Simulation summary

indium zinc oxide (amorphous, 1 In per 3 Zn), O atom (of a hydroxyl; neighbours Zn at 1.98 Å (which has 4 O), In at 2.28 Å (5 O); H at 0.987 Å; 0.99 Å from the defect) at interstitial H (charge +1; as a hydroxyl; nearest metals Zn at 2.3 Å, In at 2.7 Å, Zn at 2.7 Å, Zn at 2.8 Å and In at 2.8 Å), 1 eV broadening, energy scale calibrated to ZnO's measured peak
functional: r²SCAN with half a core hole
remark: such values missed their lab check; a learned potential made the glass
oxygen K-edge photoabsorption onset (defined by σ reaching 0.25 Mb): 532.76 eV
center of gravity of the O K-edge absorption from 528 to 548 eV: 539.76 eV
position of the 1st of 2 absorption peaks at the O K edge: 534.3 eV
O K-edge absorption peak energy (2nd of 2 peaks): 539.6 eV

amorphous 4:2:3 indium-gallium-zinc oxide, O atom (neighbours Zn at 2.00 Å (which has 5 O), In at 2.10 Å (4 O), In at 2.30 Å (5 O), In at 2.31 Å (5 O); 2.6 Å from the defect) at an O vacancy (charge 0; the missing O was bonded to 1 In, 1 Ga and 1 Zn; nearest metals Ga at 1.6 Å, Zn at 1.7 Å, In at 2.3 Å, In at 3.0 Å and Zn at 3.1 Å), 1 eV broadening, energy scale calibrated to ZnO's measured peak
functional: r²SCAN with a full core hole
remark: such values missed their lab check; a learned potential made the glass
oxygen K-edge photoabsorption onset (defined by σ reaching 0.25 Mb): 531.03 eV
center of gravity of the O K-edge absorption from 528 to 548 eV: 538.19 eV
position of the 1st of 3 absorption peaks at the O K edge: 534.7 eV
O K-edge absorption peak energy (2nd of 3 peaks): 537.5 eV
hν at O K-edge XAS peak 3 of 3: 542.6 eV

amorphous-phase InGaZnO4, O atom (neighbours Ga at 1.89 Å (which has 4 O), In at 2.12 Å (6 O), Zn at 2.17 Å (4 O), In at 2.19 Å (5 O); 2.78 Å from the defect) at an O vacancy (charge 0; the missing O was bonded to 1 In, 1 Ga and 2 Zn; nearest metals In at 1.7 Å, Zn at 1.9 Å, Zn at 2.1 Å, Ga at 2.6 Å and In at 3.3 Å), 1 eV broadening, energy scale calibrated to ZnO's measured peak
functional: r²SCAN with half a core hole
remark: such values missed their lab check; a learned potential made the glass
oxygen K-edge photoabsorption onset (defined by σ reaching 0.25 Mb): 532.08 eV
center of gravity of the O K-edge absorption from 528 to 548 eV: 538.72 eV
position of the 1st of 2 absorption peaks at the O K edge: 534.0 eV
O K-edge absorption peak energy (2nd of 2 peaks): 538.6 eV

amorphous 4:1:1 indium-gallium-zinc oxide, O atom (neighbours In at 2.14 Å (which has 5 O), In at 2.18 Å (5 O), In at 2.22 Å (4 O), In at 2.23 Å (5 O); 2.48 Å from the defect) at an O vacancy (charge 0; the missing O was bonded to 3 In; nearest metals In at 1.5 Å, In at 1.9 Å, In at 2.9 Å, In at 3.5 Å and In at 3.7 Å), 1 eV broadening, energy scale calibrated to ZnO's measured peak
functional: r²SCAN with half a core hole
remark: such values missed their lab check; a learned potential made the glass; the structure isn't a minimum in HSE06
oxygen K-edge photoabsorption onset (defined by σ reaching 0.25 Mb): 531.14 eV
center of gravity of the O K-edge absorption from 528 to 548 eV: 538.31 eV
position of the 1st of 2 absorption peaks at the O K edge: 533.4 eV
O K-edge absorption peak energy (2nd of 2 peaks): 539.4 eV